Relaxed structures from a DFT study of these cases:
- an N vacancy with added H near the interface of Al2SiO5 on GaN(0001)
- an N vacancy near the interface of Al2SiO5 on GaN(0001)

They can include metastable forms and reference structures, such as a clean host or a free molecule. Learned potentials proposed many of the starting structures, and made any amorphous part.

A periodic cell (Al30Ga75H5N74O76Si15, charge -2), relaxed in r2SCAN:
275
Lattice="11.4785 0 0 -0.4415 11.47 0 0.5053 -0.5656 23.5528" pbc="T T T"
N 3.584 0.939 0.012
N 0.462 1.678 0.043
N 7.236 8.622 0.03
N 0.993 10.151 0.026
N 2.691 3.981 0.072
N 8.072 5.571 0.066
N 10.279 7.861 0.057
N 9.377 10.885 0.064
Ga 8.458 0.742 0.501
Ga 5.38 1.513 0.493
Ga 7.569 3.751 0.544
Ga 3.638 7.55 0.543
Ga 10.68 3.018 0.644
Ga 4.504 4.536 0.576
Ga 1.412 5.311 0.629
Ga 9.872 6.02 0.614
Ga 6.693 6.844 0.626
Ga 5.845 9.844 0.562
Ga 2.817 10.568 0.585
Ga 2.238 2.208 0.678
Ga 0.582 8.347 0.654
Ga 8.931 9.096 0.723
Ga -0.336 11.393 0.708
N 8.47 0.705 2.471
N 5.395 1.464 2.459
N 7.597 3.759 2.501
N 4.507 4.521 2.532
N 3.612 7.577 2.525
N 5.844 9.894 2.516
N 2.753 10.631 2.535
N 2.284 2.212 2.592
N 10.682 2.999 2.579
N 1.42 5.318 2.569
N 9.821 6.057 2.564
N 6.72 6.828 2.576
N 0.558 8.348 2.578
N 8.943 9.116 2.633
N -0.352 11.392 2.615
Ga 6.712 0.201 3.167
Ga 3.639 0.941 3.183
Ga 0.519 1.715 3.241
Ga 8.904 2.485 3.182
Ga 5.83 3.25 3.155
Ga 2.748 4.019 3.186
Ga 11.138 4.784 3.22
Ga 8.042 5.542 3.191
Ga 4.942 6.307 3.183
Ga 1.882 7.082 3.242
Ga 10.273 7.833 3.242
Ga 7.152 8.611 3.218
Ga 4.077 9.358 3.184
Ga 0.998 10.132 3.234
Ga 9.348 10.914 3.233
N 6.719 0.194 5.11
N 3.624 0.951 5.116
N 8.915 2.48 5.127
N 5.831 3.259 5.091
N 2.742 4.023 5.122
N 8.046 5.54 5.139
N 4.943 6.313 5.13
N 4.07 9.371 5.13
N 0.52 1.708 5.165
N 11.14 4.778 5.155
N 1.868 7.088 5.177
N 10.269 7.846 5.179
N 7.154 8.612 5.159
N 0.977 10.139 5.162
N 9.361 10.908 5.168
Ga 11.575 -0.072 5.844
Ga 8.472 0.704 5.811
Ga 5.387 1.478 5.759
Ga 2.302 2.234 5.78
Ga 10.683 2.991 5.797
Ga 7.584 3.749 5.783
Ga 4.507 4.524 5.779
Ga 1.432 5.293 5.803
Ga 9.815 6.054 5.793
Ga 6.705 6.817 5.782
Ga 3.643 7.597 5.822
Ga 0.559 8.369 5.85
Ga 8.925 9.118 5.811
Ga 5.821 9.889 5.811
Ga 2.746 10.645 5.821
N 8.487 0.697 7.747
N 5.395 1.497 7.653
N 2.272 2.255 7.691
N 10.686 2.995 7.734
N 7.588 3.744 7.727
N 4.501 4.523 7.715
N 1.428 5.308 7.735
N 9.825 6.058 7.728
N 6.705 6.81 7.721
N 2.721 10.631 7.736
N 11.57 -0.08 7.796
N 3.65 7.596 7.756
N 0.569 8.383 7.794
N 8.935 9.11 7.753
N 5.823 9.885 7.751
Ga 8.045 5.536 8.324
Ga 6.673 0.231 8.38
Ga 0.541 1.72 8.4
Ga 8.929 2.482 8.385
Ga 5.796 3.225 8.39
Ga 2.741 4.013 8.394
Ga 11.153 4.775 8.365
Ga 4.936 6.288 8.408
Ga 1.896 7.082 8.411
Ga 10.284 7.844 8.385
Ga 7.155 8.597 8.37
Ga 9.354 10.891 8.44
Ga 3.636 0.982 8.496
Ga 4.049 9.394 8.483
Ga 1.024 10.176 8.513
H 4.485 0.088 9.598
N 8.068 5.511 10.247
N 6.767 0.206 10.293
N 8.954 2.497 10.339
N 5.758 3.127 10.331
N 2.712 4.053 10.34
N 11.161 4.77 10.311
N 1.906 7.07 10.342
N 10.344 7.822 10.321
N 7.202 8.537 10.306
N 0.517 1.714 10.352
N 4.962 6.199 10.354
N 4.143 9.203 10.428
N 9.356 10.864 10.414
N 1.091 10.222 10.528
Ga 2.468 2.094 10.741
Ga 7.537 3.735 10.848
Ga 9.828 6.043 10.856
Ga 6.72 6.753 10.88
Ga 5.909 9.861 10.884
Ga 11.557 -0.045 11.038
Ga 8.462 0.72 10.968
Ga 5.162 1.168 11.046
Ga 10.72 3.007 10.967
Ga 4.483 4.428 11.013
Ga 1.433 5.307 10.961
Ga 0.644 8.381 10.957
Ga 8.954 9.029 11.012
Ga 3.674 7.465 11.127
Ga 3.139 10.627 11.398
H 9.059 8.708 12.507
O 6.041 10.32 12.615
O 2.22 2.134 12.699
O 7.577 3.828 12.704
O 9.78 5.695 12.713
O 6.827 6.405 12.677
O 0.936 8.165 12.791
O 11.111 0.369 12.915
O 8.378 1.085 12.853
O 5.491 1.825 12.874
O 11.069 3.163 12.894
O 4.151 4.129 12.9
O 1.165 5.458 12.874
O 3.591 6.961 12.898
O 3.358 9.892 13.138
Al 7.124 2.257 13.412
Al 0.643 1.801 13.469
Al 3.845 2.176 13.547
Al 11.124 4.834 13.481
Al 8.175 5.423 13.49
Al 2.145 6.655 13.781
Al 9.532 0.179 13.882
Si 6.442 10.064 14.113
O 8.14 10.094 14.063
Si 0.533 8.8 14.218
Al 6.311 7.013 14.275
Si 4.244 4.724 14.417
Si 2.87 10.642 14.444
O 3.477 0.75 14.504
O 1.266 10.207 14.524
O 8.091 7.01 14.634
O 10.481 8.783 14.568
O 5.949 8.629 14.653
O 5.528 5.558 14.847
O 8.736 4.482 14.88
Al 8.796 8.605 14.868
O 7.19 2.362 15.101
O 4.03 3.198 15.113
O 2.932 5.487 15.108
O 1.183 7.537 15.113
O 6.444 -0.309 15.188
O 0.806 1.766 15.162
O 11.178 5.257 15.275
O 9.784 0.703 15.488
Si 9.745 4.767 16.025
O 3.522 10.252 15.958
Al 0.088 6.77 16.427
Al 1.034 0.815 16.518
O 8.589 9.176 16.46
Si 6.671 2.432 16.565
Al 5.568 -0.368 16.667
Al 3.6 2.44 16.746
O 5.289 1.536 16.831
O 10.087 3.369 16.847
Al 2.768 5.069 16.946
O 0.735 10.595 16.947
Al 9.479 1.387 16.989
O 1.772 3.529 16.988
O 9.675 6.118 16.965
O 6.613 3.89 17.209
O 2.666 1.002 17.259
O 1.449 6.191 17.429
O 11.155 8.14 17.448
O 7.765 1.603 17.535
Al 2.625 10.673 17.464
Al 11.703 3.243 17.685
O 4.012 3.923 17.732
O 3.876 6.649 17.699
O 6.691 6.798 17.738
O 6.502 10.137 17.781
O 11.293 1.396 17.872
Si 8.115 9.699 17.854
Si 0.365 9.426 18.021
O 9.342 -0.286 18.241
Al 8.416 6.752 18.224
O 2.002 9.078 18.257
O 4.186 10.868 18.281
Si 5.302 6.924 18.529
Al 2.387 7.338 18.454
Al 5.565 4.104 18.576
O 8.405 8.45 18.866
O 11.301 4.114 19.139
Al 10.727 0.163 19.241
Al 5.425 10.092 19.238
O 8.807 5.322 19.276
O 4.953 8.326 19.297
O 11.194 10.189 19.253
Al 7.53 1.739 19.38
O 9.154 2.555 19.441
O 5.37 5.6 19.547
O 6.194 2.837 19.629
Si 9.75 4.101 19.65
O 7.082 0.097 19.974
O 2.056 6.968 20.061
O 10.674 0.916 20.895
O 5.349 10.04 21.097
O 1.742 -0.361 21.285
O 7.659 1.992 21.336
O 1.412 2.577 21.291
O 10.117 3.823 21.279
O 2.321 4.737 21.302
O 9.386 7.318 21.292
O 6.356 7.507 21.335
O 2.929 9.06 21.349
O 8.041 9.875 21.341
O 4.603 2.626 21.401
O 0.237 8.65 21.445
Al 9.43 2.155 21.532
Si 6.236 2.949 21.507
O 6.698 4.491 21.489
Al 5.671 5.887 21.503
O 0.256 6.025 21.458
Si 2.426 6.363 21.498
O 4.054 6.689 21.493
Al 4.608 8.447 21.518
Si 6.754 10.82 21.486
Al 0.452 4.243 21.569
Al 0.823 1 21.745
Al 7.929 8.155 21.681
Al 3.044 3.216 21.785
Si 1.519 9.602 21.807
Si 10.869 7.324 21.855
H 4.042 0.372 22.545
H 8.54 5.022 22.599
H 9.878 10.241 22.598
N 7.178 -0.323 23.251
N 9.462 1.948 23.421
N 6.309 2.709 23.404
N 2.311 6.537 23.358
N 11.688 4.183 23.504
N 5.474 5.734 23.516
N 4.628 8.749 23.482

A periodic cell (Al30Ga75H5N74O76Si15), relaxed in r2SCAN:
275
Lattice="11.4785 0 0 -0.4415 11.47 0 0.5053 -0.5656 23.5528" pbc="T T T"
N 3.586 0.94 0.024
N 7.234 8.626 0.042
N 0.994 10.153 0.033
N 0.465 1.677 0.051
N 2.694 3.98 0.079
N 8.072 5.572 0.071
N 10.28 7.864 0.061
N 9.379 10.888 0.075
Ga 8.457 0.74 0.501
Ga 5.382 1.513 0.493
Ga 7.568 3.752 0.542
Ga 3.637 7.552 0.542
Ga 10.683 3.019 0.64
Ga 4.506 4.535 0.575
Ga 1.413 5.313 0.622
Ga 9.873 6.023 0.607
Ga 6.693 6.845 0.622
Ga 5.844 9.85 0.567
Ga 2.816 10.571 0.589
Ga 2.24 2.208 0.681
Ga 0.583 8.351 0.655
Ga 8.934 9.098 0.722
Ga -0.332 11.393 0.714
N 8.468 0.705 2.481
N 5.394 1.466 2.473
N 7.595 3.761 2.508
N 4.51 4.522 2.543
N 3.614 7.586 2.536
N 5.842 9.9 2.533
N 2.288 2.213 2.605
N 10.684 2.999 2.584
N 1.422 5.321 2.571
N 9.823 6.062 2.564
N 6.721 6.831 2.579
N 0.561 8.358 2.589
N 8.945 9.119 2.639
N 2.756 10.638 2.55
N -0.346 11.392 2.631
Ga 6.71 0.207 3.172
Ga 3.641 0.945 3.189
Ga 0.52 1.718 3.237
Ga 8.905 2.487 3.167
Ga 5.83 3.249 3.155
Ga 2.747 4.023 3.176
Ga 11.139 4.788 3.204
Ga 8.043 5.546 3.177
Ga 4.944 6.312 3.17
Ga 1.881 7.086 3.232
Ga 10.275 7.838 3.232
Ga 7.153 8.614 3.206
Ga 4.073 9.366 3.188
Ga 1.009 10.138 3.245
Ga 9.35 10.916 3.226
N 6.712 0.204 5.136
N 3.624 0.96 5.144
N 8.915 2.483 5.123
N 5.829 3.253 5.113
N 2.739 4.027 5.127
N 11.139 4.782 5.148
N 8.046 5.547 5.136
N 4.944 6.321 5.129
N 0.523 1.712 5.178
N 1.867 7.094 5.177
N 10.274 7.855 5.181
N 7.155 8.617 5.158
N 4.062 9.386 5.158
N 1.002 10.151 5.197
N 9.365 10.911 5.173
Ga 11.576 -0.072 5.832
Ga 8.478 0.709 5.789
Ga 5.377 1.48 5.778
Ga 2.298 2.246 5.769
Ga 10.679 3 5.771
Ga 7.591 3.757 5.759
Ga 4.506 4.535 5.754
Ga 1.426 5.301 5.779
Ga 9.817 6.06 5.771
Ga 6.708 6.822 5.764
Ga 3.64 7.598 5.801
Ga 0.561 8.374 5.839
Ga 8.924 9.12 5.796
Ga 5.825 9.886 5.795
Ga 2.762 10.669 5.86
N 8.488 0.699 7.74
N 5.361 1.488 7.724
N 2.259 2.278 7.704
N 10.676 3.001 7.72
N 7.593 3.751 7.714
N 4.501 4.534 7.703
N 1.421 5.319 7.722
N 9.83 6.063 7.714
N 6.707 6.817 7.715
N 3.643 7.596 7.75
N 8.93 9.11 7.75
N 11.576 -0.088 7.803
N 0.579 8.4 7.799
N 5.821 9.879 7.752
N 2.771 10.703 7.853
Ga 6.695 0.214 8.327
Ga 11.148 4.778 8.343
Ga 8.053 5.549 8.299
Ga 0.509 1.722 8.355
Ga 8.926 2.488 8.363
Ga 5.812 3.265 8.352
Ga 2.739 4.054 8.356
Ga 4.946 6.297 8.384
Ga 1.888 7.083 8.394
Ga 10.281 7.846 8.361
Ga 7.156 8.596 8.365
Ga 9.351 10.883 8.42
Ga 3.59 1.073 8.508
Ga 4.064 9.361 8.458
Ga 1.028 10.176 8.515
N 8.079 5.537 10.226
N 6.689 0.208 10.252
N 0.524 1.686 10.316
N 8.954 2.484 10.325
N 5.803 3.231 10.302
N 2.736 4.039 10.321
N 11.166 4.753 10.294
N 4.965 6.218 10.336
N 1.897 7.048 10.328
N 10.314 7.812 10.3
N 7.162 8.563 10.312
N 4.107 9.217 10.412
N 9.322 10.858 10.401
N 1.055 10.174 10.563
Ga 2.391 2.159 10.678
Ga 7.596 3.782 10.841
Ga 9.834 6.032 10.85
Ga 5.376 1.42 10.933
Ga 6.727 6.765 10.88
Ga 5.863 9.863 10.918
Ga 11.517 -0.063 11.039
Ga 8.44 0.713 10.953
Ga 10.722 2.996 10.952
Ga 4.492 4.48 11.034
Ga 1.427 5.289 10.961
Ga 0.583 8.307 10.954
Ga 8.927 9.019 11.009
Ga 3.663 7.431 11.108
Ga 2.881 10.292 11.432
H 4.038 0.27 11.488
H 9.049 8.672 12.492
O 2.295 1.996 12.577
O 5.981 10.413 12.615
O 7.59 3.827 12.689
O 9.793 5.663 12.697
O 6.832 6.383 12.664
O 8.376 1.083 12.826
O 5.5 1.83 12.77
O 0.93 8.15 12.77
O 11.109 0.353 12.886
O 11.135 3.134 12.856
O 4.139 4.096 12.89
O 1.171 5.432 12.861
O 3.578 6.915 12.865
O 3.326 9.767 13.145
Al 0.687 1.751 13.424
Al 7.14 2.262 13.397
Al 3.875 2.146 13.54
Al 11.132 4.803 13.487
Al 8.191 5.422 13.499
Al 2.147 6.623 13.789
Al 9.529 0.173 13.876
O 8.126 10.093 14.01
Si 6.43 10.077 14.094
Si 0.52 8.784 14.204
Al 6.31 6.996 14.265
O 3.547 0.678 14.405
Si 4.241 4.694 14.419
Si 2.874 10.584 14.441
O 10.463 8.794 14.513
O 1.259 10.194 14.493
O 8.089 7 14.623
O 5.937 8.623 14.569
O 5.53 5.531 14.819
O 8.767 4.454 14.861
Al 8.786 8.607 14.85
O 0.908 1.728 15.099
O 7.121 2.368 15.072
O 4.022 3.159 15.091
O 2.935 5.465 15.102
O 1.169 7.519 15.091
O 6.45 -0.321 15.194
O 11.194 5.237 15.265
O 9.803 0.74 15.461
O 3.522 10.223 15.947
Si 9.762 4.748 16.024
Al 0.083 6.756 16.434
O 8.569 9.224 16.416
Al 1.045 0.82 16.506
Si 6.667 2.432 16.563
Al 5.582 -0.37 16.681
O 5.288 1.534 16.833
Al 3.603 2.443 16.769
O 10.11 3.361 16.848
O 9.683 6.11 16.947
O 0.738 10.596 16.924
Al 9.49 1.363 16.997
O 1.781 3.517 16.996
Al 2.773 5.073 16.965
O 2.683 0.99 17.23
O 6.622 3.893 17.196
O 1.449 6.191 17.428
O 11.144 8.153 17.405
O 7.769 1.599 17.512
Al 2.626 10.66 17.456
Al 11.714 3.241 17.713
O 4.028 3.93 17.719
O 3.874 6.643 17.692
O 6.692 6.795 17.722
Si 8.117 9.707 17.833
O 6.503 10.144 17.777
O 11.312 1.393 17.857
Si 0.36 9.426 17.999
O 9.355 -0.275 18.216
Al 8.416 6.745 18.218
O 1.995 9.072 18.241
O 4.185 10.859 18.272
Si 5.306 6.925 18.522
Al 2.391 7.34 18.458
Al 5.583 4.112 18.574
O 8.424 8.452 18.825
Al 10.734 0.159 19.244
O 11.307 4.116 19.158
Al 5.425 10.09 19.241
O 11.195 10.183 19.236
O 8.81 5.317 19.263
O 4.956 8.327 19.284
Al 7.534 1.738 19.375
O 9.159 2.55 19.424
O 5.377 5.605 19.543
O 6.199 2.837 19.621
Si 9.747 4.097 19.654
O 7.087 0.094 19.969
O 2.057 6.968 20.061
O 10.675 0.915 20.895
O 5.348 10.041 21.098
O 1.741 -0.361 21.286
O 7.661 1.992 21.333
O 1.413 2.577 21.296
O 10.108 3.819 21.282
O 2.322 4.738 21.308
O 9.382 7.318 21.296
O 6.353 7.511 21.342
O 8.042 9.873 21.341
O 4.607 2.626 21.402
O 0.235 8.653 21.45
O 2.929 9.058 21.357
Al 9.43 2.149 21.539
Si 6.237 2.95 21.505
O 6.696 4.492 21.491
Al 5.67 5.889 21.502
O 0.259 6.027 21.464
Si 2.425 6.364 21.5
O 4.053 6.691 21.499
Al 4.607 8.449 21.53
Si 6.756 10.819 21.484
Al 0.451 4.243 21.563
Al 0.826 1 21.748
Al 7.928 8.156 21.693
Al 3.046 3.216 21.787
Si 1.519 9.603 21.81
Si 10.868 7.326 21.855
H 4.043 0.373 22.556
H 8.54 5.021 22.603
H 9.886 10.245 22.609
N 7.178 -0.324 23.256
N 9.462 1.946 23.429
N 6.311 2.708 23.409
N 2.312 6.54 23.367
N 11.687 4.183 23.506
N 5.473 5.735 23.525
N 4.627 8.753 23.494

A periodic cell (Al30Ga75H5N74O76Si15, charge +1, net moment 1 μB), relaxed in r2SCAN:
275
Lattice="11.4785 0 0 -0.4415 11.47 0 0.5053 -0.5656 23.5528" pbc="T T T"
N 3.582 0.934 0.029
N 7.231 8.616 0.044
N 0.99 10.147 0.035
N 0.462 1.674 0.058
N 2.689 3.975 0.082
N 8.067 5.564 0.075
N 10.276 7.857 0.061
N 9.375 10.881 0.075
Ga 8.454 0.735 0.497
Ga 5.379 1.505 0.492
Ga 7.564 3.745 0.543
Ga 3.631 7.544 0.534
Ga 10.678 3.017 0.638
Ga 4.501 4.529 0.573
Ga 1.408 5.308 0.619
Ga 9.869 6.016 0.602
Ga 6.69 6.837 0.622
Ga 0.579 8.343 0.649
Ga 5.843 9.842 0.561
Ga 2.812 10.565 0.585
Ga 2.237 2.204 0.681
Ga 8.931 9.091 0.719
Ga -0.338 11.387 0.708
N 8.464 0.698 2.481
N 5.389 1.456 2.478
N 7.588 3.753 2.512
N 4.504 4.513 2.546
N 3.609 7.573 2.534
N 5.84 9.89 2.531
N 2.282 2.206 2.612
N 10.676 2.994 2.586
N 1.416 5.312 2.573
N 9.816 6.052 2.565
N 6.715 6.821 2.582
N 0.554 8.346 2.586
N 8.94 9.11 2.638
N 2.751 10.629 2.554
N -0.354 11.386 2.628
Ga 5.825 3.242 3.149
Ga 6.708 0.196 3.161
Ga 3.636 0.936 3.181
Ga 0.51 1.71 3.225
Ga 8.898 2.48 3.164
Ga 2.742 4.019 3.169
Ga 11.133 4.781 3.201
Ga 8.038 5.536 3.174
Ga 4.939 6.301 3.165
Ga 1.876 7.077 3.225
Ga 10.268 7.827 3.224
Ga 7.15 8.603 3.199
Ga 4.073 9.35 3.169
Ga 0.996 10.126 3.225
Ga 9.343 10.907 3.217
N 6.711 0.191 5.132
N 8.905 2.475 5.126
N 5.822 3.243 5.116
N 2.734 4.022 5.13
N 8.039 5.533 5.14
N 4.939 6.303 5.132
N 4.064 9.364 5.144
N 3.616 0.949 5.157
N 0.509 1.705 5.173
N 11.132 4.774 5.151
N 1.861 7.084 5.177
N 10.264 7.842 5.178
N 7.15 8.603 5.157
N 0.983 10.136 5.183
N 9.358 10.9 5.168
Ga 5.389 1.47 5.748
Ga 2.275 2.248 5.735
Ga 11.565 -0.081 5.816
Ga 8.477 0.7 5.783
Ga 10.666 2.995 5.766
Ga 7.583 3.748 5.761
Ga 4.502 4.522 5.756
Ga 1.417 5.295 5.775
Ga 9.807 6.05 5.767
Ga 6.702 6.809 5.76
Ga 3.637 7.579 5.791
Ga 0.549 8.358 5.824
Ga 8.918 9.109 5.787
Ga 5.824 9.873 5.782
Ga 2.749 10.627 5.796
N 8.487 0.692 7.738
N 5.364 1.468 7.724
N 2.24 2.269 7.7
N 10.666 2.996 7.722
N 7.573 3.733 7.725
N 4.495 4.513 7.719
N 1.415 5.305 7.728
N 9.819 6.051 7.716
N 6.697 6.802 7.717
N 3.641 7.58 7.746
N 8.925 9.101 7.746
N 5.821 9.87 7.743
N 11.567 -0.091 7.794
N 0.568 8.386 7.789
N 2.751 10.648 7.804
Ga 3.575 1.003 8.208
Ga 6.708 0.194 8.328
Ga 11.137 4.773 8.343
Ga 8.041 5.535 8.3
Ga 0.483 1.714 8.351
Ga 8.915 2.479 8.364
Ga 5.801 3.246 8.376
Ga 2.733 4.046 8.354
Ga 4.941 6.284 8.389
Ga 1.883 7.077 8.383
Ga 10.271 7.835 8.356
Ga 7.155 8.58 8.356
Ga 4.075 9.34 8.434
Ga 9.344 10.871 8.417
Ga 0.999 10.159 8.486
H 3.322 1.311 9.947
N 6.743 0.185 10.249
N 8.066 5.521 10.229
N 0.466 1.695 10.322
N 8.932 2.481 10.33
N 5.766 3.175 10.335
N 2.727 4.047 10.335
N 11.16 4.755 10.297
N 1.899 7.064 10.32
N 10.318 7.813 10.296
N 7.164 8.545 10.302
N 4.95 6.215 10.351
N 4.112 9.25 10.394
N 9.334 10.846 10.403
N 1.053 10.203 10.528
Ga 2.185 2.308 10.822
Ga 9.823 6.036 10.849
Ga 7.573 3.771 10.855
Ga 6.723 6.757 10.884
Ga 0.585 8.325 10.948
Ga 5.884 9.85 10.912
Ga 8.471 0.701 10.969
Ga 10.669 3.017 10.973
Ga 1.406 5.329 10.964
Ga 8.925 9.008 11.01
Ga 11.507 -0.069 11.055
Ga 5.476 1.353 11.054
Ga 4.495 4.474 11.058
Ga 3.654 7.456 11.115
Ga 2.887 10.399 11.323
H 9.028 8.649 12.49
O 2.28 1.994 12.64
O 6.027 10.43 12.595
O 7.588 3.829 12.7
O 9.798 5.671 12.693
O 6.836 6.386 12.668
O 8.397 1.089 12.838
O 0.952 8.188 12.751
O 11.112 0.351 12.901
O 5.523 1.814 12.861
O 11.139 3.142 12.864
O 4.135 4.104 12.914
O 1.174 5.445 12.862
O 3.569 6.989 12.882
O 3.372 10.059 13.041
Al 7.183 2.27 13.446
Al 0.65 1.75 13.487
Al 11.13 4.816 13.502
Al 8.199 5.434 13.507
Al 3.889 2.189 13.593
Al 2.155 6.623 13.809
Al 9.531 0.161 13.899
O 8.132 10.088 14.014
Si 6.44 10.086 14.087
Si 0.535 8.803 14.189
Al 6.325 7.019 14.268
Si 4.259 4.719 14.449
Si 2.88 10.678 14.44
O 3.497 0.78 14.52
O 5.917 8.639 14.545
O 10.475 8.849 14.476
O 1.302 10.196 14.469
O 8.102 7.018 14.62
O 5.548 5.556 14.825
O 8.804 4.465 14.851
Al 8.813 8.617 14.856
O 7.179 2.386 15.113
O 4.058 3.198 15.13
O 2.943 5.483 15.11
O 1.159 7.528 15.076
O 6.458 -0.301 15.175
O 0.874 1.746 15.152
O 11.212 5.243 15.274
O 9.791 0.747 15.471
O 3.544 10.246 15.915
Si 9.778 4.753 16.036
Al 0.094 6.762 16.441
O 8.592 9.231 16.418
Al 1.069 0.849 16.561
Si 6.693 2.442 16.594
Al 5.614 -0.365 16.68
O 5.314 1.538 16.839
Al 3.637 2.437 16.794
O 10.118 3.373 16.869
O 9.694 6.12 16.949
O 0.762 10.61 16.905
Al 9.501 1.356 17.018
O 1.78 3.526 17.018
Al 2.78 5.071 16.992
O 6.633 3.904 17.219
O 2.704 1.001 17.276
O 1.458 6.203 17.431
O 11.153 8.175 17.379
Al 2.651 10.663 17.445
O 7.783 1.6 17.54
Al 0.238 3.255 17.743
O 4.035 3.927 17.744
O 3.884 6.634 17.695
O 6.701 6.801 17.718
Si 8.135 9.709 17.836
O 6.522 10.147 17.768
O 11.318 1.402 17.885
Si 0.38 9.44 17.98
O 9.371 -0.276 18.223
Al 8.421 6.747 18.224
O 2.013 9.077 18.22
O 4.209 10.852 18.255
Si 5.317 6.924 18.521
Al 2.408 7.35 18.461
Al 5.591 4.113 18.596
O 8.435 8.454 18.828
O 11.309 4.122 19.193
Al 5.441 10.087 19.238
O 11.222 10.19 19.224
Al 10.745 0.154 19.261
O 8.809 5.319 19.265
O 4.961 8.328 19.276
Al 7.538 1.732 19.396
O 9.16 2.552 19.449
O 5.39 5.611 19.549
O 6.198 2.827 19.632
Si 9.742 4.102 19.674
O 7.097 0.082 19.969
O 2.059 6.972 20.058
O 10.674 0.91 20.907
O 5.35 10.036 21.096
O 1.739 -0.362 21.293
O 7.656 1.98 21.345
O 1.409 2.574 21.298
O 10.097 3.827 21.302
O 2.323 4.733 21.303
O 9.381 7.306 21.296
O 6.349 7.509 21.346
O 8.044 9.864 21.349
O 4.603 2.615 21.41
O 2.927 9.058 21.359
Al 9.427 2.15 21.542
Si 6.232 2.941 21.513
O 6.689 4.484 21.497
Al 5.667 5.886 21.504
O 0.272 6.03 21.468
Si 2.418 6.36 21.497
O 4.049 6.689 21.501
Al 4.604 8.447 21.531
O 0.228 8.655 21.451
Si 6.758 10.81 21.487
Al 0.45 4.241 21.552
Al 7.927 8.146 21.694
Al 0.826 0.999 21.755
Al 3.043 3.211 21.786
Si 1.515 9.601 21.809
Si 10.867 7.323 21.854
H 4.038 0.37 22.56
H 8.535 5.012 22.607
H 9.88 10.238 22.609
N 7.176 -0.332 23.26
N 9.458 1.942 23.434
N 6.307 2.701 23.417
N 2.309 6.533 23.368
N 11.685 4.179 23.504
N 5.47 5.728 23.528
N 4.624 8.747 23.498
